Computed values

According to a search for surface states (r2SCAN), barium metaniobate (space group Pmma, no. 51) (remark: may differ on a face or cut of like energy; the crystal distorts in a learned potential) has a calculated surface Eg with a semi-local functional of 2.34 eV.
According to a search for surface states (r2SCAN+rVV10), Mg2BaSb2 (space group P-3m1, no. 164) has a calculated surface Eg with a semi-local functional of 1.15 eV.
According to a search for surface states (r2SCAN), InYN2 (space group Pna21, no. 33) (remark: may differ on a face or cut of like energy) has a calculated surface Eg with a semi-local functional of 1.36 eV.
According to a search for surface states (r2SCAN), SnZn2SiP4 (space group I-4, no. 82) (remark: may differ on a face or cut of like energy) has a calculated surface Eg with a semi-local functional of 0.89 eV.
According to a search for surface states (r2SCAN+rVV10), Ga2MgSiN4 (space group Pmn21, no. 31) (remark: may differ on a face or cut of like energy) has a calculated surface Eg with a semi-local functional of 2.85 eV.
According to a search for surface states (r2SCAN+rVV10), ordered In0.25Ga0.75N (space group Pmn21, no. 31) (remark: may differ on a face or cut of like energy) has a calculated surface Eg with a semi-local functional of 1.29 eV.
At the a search for surface states (r2SCAN) level, zircon-type yttrium orthovanadate shows a calculated surface Eg with a semi-local functional of 2.98 eV.
At the a search for surface states (r2SCAN) level, ordered In1.5Ga0.5O3 (space group R-3, no. 148) (remark: may differ on a face or cut of like energy) shows a calculated surface Eg with a semi-local functional of 1.00 eV.
According to a search for surface states (r2SCAN), Mg2SrAs2 (space group P-3m1, no. 164) has a calculated surface Eg with a semi-local functional of 1.74 eV.
According to a search for surface states (r2SCAN), Pt2Tl2O7 (space group Fd-3m, no. 227) (remark: may differ on a face or cut of like energy; a learned potential puts a cut that couldn't be used 0.16 J/m² lower) has a calculated surface Eg with a semi-local functional of 0.12 eV.
According to a search for surface states (r2SCAN), In2GeS4 (space group C2/m, no. 12) has a calculated surface Eg with a semi-local functional of 0.77 eV.
According to a search for surface states (r2SCAN), HgGa4Sb4Te (space group R3m) (remark: may differ on a face or cut of like energy; a narrow gap among heavy atoms, without spin-orbit coupling) has a calculated surface Eg with a semi-local functional of 0.11 eV.
According to a search for surface states (r2SCAN), Hg2Nb2O7 (space group Fd-3m) (remark: a learned potential puts a cut that couldn't be used 0.56 J/m² lower; the crystal distorts in a learned potential) has a calculated surface Eg with a semi-local functional of 0.85 eV.
According to a search for surface states (r2SCAN), In2Cu2SeS3 (space group C2, no. 5) (remark: may differ on a face or cut of like energy) has a calculated surface Eg with a semi-local functional of 0.33 eV.
At the a search for surface states (r2SCAN, from the crystal's gap and with no slab) level, CuSm2S (space group Cmcm, no. 63) (remark: with no slab calculated; 4f levels left out) shows a calculated surface Eg with a semi-local functional of 0.00 eV.
At the a search for surface states (r2SCAN+rVV10) level, In3AlP4 (space group P-43m) shows a calculated surface Eg with a semi-local functional of 1.50 eV.
According to a search for surface states (r2SCAN), BeHg2Te3 (space group Cc, no. 9) (remark: may differ on a face or cut of like energy) has a calculated surface Eg with a semi-local functional of 0.70 eV.
At the a search for surface states (r2SCAN, from the crystal's gap and with no slab) level, GaPtO4 (space group Cmmm, no. 65) (remark: with no slab calculated) shows a calculated surface Eg with a semi-local functional of 0.00 eV.